## tetragonal KRh2P2 (space group I4/mmm, tetragonal)
r2SCAN, for the best-conducting or the mean polarisation results
lowest plasmon energy ħω_p (highest-conductivity or averaged polarization): 14.08 eV

## hexagonal HgTaS2 (space group P-6m2, hexagonal)
r2SCAN, for the best-conducting or the mean polarisation results
lowest plasmon energy ħω_p (highest-conductivity or averaged polarization): 1.24 eV